First-principles data

1. CSbO3 [No. 166], on the lattice of CBiO3: r2SCAN+D3(BJ)-ATM calculated energy band gap 1.95 eV
2. indium monoselenide [No. 58]: DFT-PBEsol calculated energy band gap 0.22 eV [expt.: InSe (γ, R3m): band gap 1.25 eV (single crystal, 298 K, PL peak energy, exfoliated multilayer flake about 20 nm thick, photoluminescence)]
3. LaPbS2Cl [No. 11]: DFT (LDA) calculated energy band gap 1.56 eV
4. AtCl3 [No. 36]: rVV10 (remark: doubtful: it relaxed to a cell whose proportions differ from the given one's by over 8%) calculated energy band gap 1.08 eV